First-principles data

Task: estimate the r2SCAN meta-GGA result for a neutral Sn monovacancy in monoclinic I4MgSn (P2/m) (Sn-rich growth conditions).
Answer: energy of formation 1.96 eV

Task: estimate the r²SCAN+U result for MoO2 (I4/m).
Answer: ρ 4.84 g/cc and formation energy ΔE_cp relative to the most competing phases 121 meV/atom
In experiments on MoO2 (monoclinic, P21/c), the density is 6.44 g/cm³.